Simulation summary

compound & space group & method & bulk modulus B$_0$ [GPa] \\
\hline
Ca2Hf7O16 & R-3 & r²SCAN & 195 \\